First-principles data

When nitrogen trapped by the silicon vacancy in pentatitanium trisilicide (Ti₅Si₃) (P6₃/mcm) (N coordinated by 4 Ti, vacancy formation energy included, N from NH₃ releasing H₂, removed Si referenced to elemental Si) is calculated with r2SCAN+rVV10 on rescaled r2SCAN geometries (remark: not checked against measurements; a site further from the vacancy may bind it more), the solution energy (without zero-point energy) is 2.04 eV and the solution energy (with zero-point energy from r2SCAN) is 1.58 eV.
We ran DFT (r2SCAN) on interstitial Pt in a-SiN:H with 20 at.% H (charge state +2, ground-state site in each structural model, averaged over models) (remark: the glass is a bond-switching model; charge or spin leaves the guest in some cells) and found that its Bader charge of Pt is -0.41 e and its net spin moment is 0.5 μB.
We ran HISS on an Al dangling bond (backed by three N) with added O near the interface of Si3N4 on the polar faces of Al0.25Ga0.75N (0.7 Å into the Al0.25Ga0.75N from interface 1, the metal face, (0001), of Al0.25Ga0.75N against Si3N4) (remark: one site in one model; shallow levels aren't counted; a lower structure may be missing; the passivant also bonds to other atoms; the defect moves or rebonds away from this site) and found that its stable charge across the gap of Al0.25Ga0.75N is -1 e.
We ran PBE0-D3(BJ)/SMD//B3LYP-D4 on the water-mediated, AcOH-assisted scission of the Si–N bond in Si(NH₂)₃–N(SiH₃)₂ (silicon nitride cluster model) in aqueous solution (associative attack at 1 molar etchant, with 3 more water molecules included explicitly) (remark: this method missed its lab check; the change with temperature is unreliable; probably overstates the barrier, as another protonated group would leave first; ωB97M-V's Si-N barriers are far below those from measured etch rates) and found that its log10 of the Eyring rate per bond in s⁻¹ (80 °C, 1 mol/L of etchant) is 4.0.
When the calcium–carbon complex (CaAl–CO) in alpha-aluminum(III) oxide (R3̄c) (charge 0, spin 1/2, about C1 symmetry, nucleus: Al with 6 O at 1.84 to 2.02 Å, 2.56 Å from the atom with the most spin) is calculated with r2SCAN on HSE06 geometries (remark: this charge is never the stable one; the isotropic part lacks core polarization), the isotropic ²⁷Al hyperfine coupling a is 18.7 MHz and the axial ²⁷Al hyperfine coupling b (A∥ = a + 2b) is 1.38 MHz.
We ran r2SCAN+rVV10//rev-vdW-DF2 on the reaction Si3H8* → SiH3SiH2SiH2* + H* on Si-terminated MnP-type RhSi(011) (axes b < a < c) precovered with 4.4 CH2CHCH2 per nm² (1.58 nm² of surface per periodic cell) (remark: not checked against measurements; a bond is so stretched that an adsorbate may be little more than its pieces; the layer rearranges into a higher form than its reference, and a lower one may exist) and found that its reaction energy (each species adsorbed separately) is -1.70 eV.
We ran PBEsol on HSE06 geometries on the vacancy–fluorine complex (VO–FO) in zircon-type ZrSiO₄ (charge 0, spin 1/2, about Cs symmetry, nucleus: Zr with 7 O at 2.10 to 2.29 Å, 3.01 Å from the atom with the most spin) (remark: this charge is never the stable one) and found that its net spin on the atom (in its Voronoi cell) is 0.081 electrons.
We ran optB88-vdW//rev-vdW-DF2 on BH₂Cl* dissociation to BHCl* + H* at the (111) surface of molybdenum (remark: the same calculation in rev-vdW-DF2 missed its lab check; the barrier may be far too high, as the path may not begin at the reactant's lowest pose; a reactant or product has no intact minimum) and found that its activation barrier from the adsorbed reactant is 0.56 eV.
When a substitutional Ge at the Ga dangling-bond site (three N neighbours) near the interface between SiO₂ and the polar faces of Al₀.₂₅Ga₀.₇₅N (interface 1: metal-face Al₀.₂₅Ga₀.₇₅N(0001)/SiO₂, 0.5 Å into Al₀.₂₅Ga₀.₇₅N) is calculated with TASK (remark: one site in one model; the defect moves or rebonds away from this site; includes a wider rearrangement of the stack; the same calculation in HSE06 missed its lab check), the transition level above valence band of Al0.25Ga0.75N (+2/+1) is 1.61 eV.
When ML SnTe (structure type: SnS) (at +4% strain along the armchair axis with the other axis held, in a form that is relaxed from a start with the two planes slid opposite ways, and the metals close together between the chalcogens, on the polar form's lattice) is calculated with DFT-PBEsol (remark: not checked against measurements), the energy relative to the polar form is 184.60 meV per 4-atom cell.
When the reaction Al(iPr-amd)I* → AlI* + iPr-amd* on Al-terminated NiAl(100) (iPr-amd: N,N'-diisopropylacetamidinate) is calculated with rev-vdW-DF2 (remark: this method missed its lab check; DFT didn't follow the whole path), the activation barrier from the adsorbed reactant is 0.93 eV.
We ran PBE0-D3(BJ)//ωB97X-D3(BJ) (ωB97X-V for some structures) on the pre-reaction complex of Ni(acac)2 with CH₃CH(CH₃)OH in the gas-phase protolysis giving Ni(CH₃CH(CH₃)O)(acac) and Hacac (triplet; Hacac: acetylacetone (enol), acac: acetylacetonate) (remark: not checked against measurements; a ground state's spin is unsure) and found that its enthalpy at 298 K relative to the separated reactants is -57.4 kJ/mol.